TlV8Se14S2 (space group P2/m) by r²SCAN => modulus of rigidity 11 GPa, Young modulus 27 GPa
Ca₂In₂As₂Te (space group P6₃/mmc, hexagonal) by r2SCAN+rVV10 => modulus of rigidity 32 GPa, Young modulus 80 GPa
TaWB₂ (space group C2/m, monoclinic) by r²SCAN => modulus of rigidity 212 GPa, Young modulus 524 GPa
Fe₉Co₂Cu (space group P4/mmm, tetragonal) by r²SCAN => modulus of rigidity 73 GPa, Young modulus 192 GPa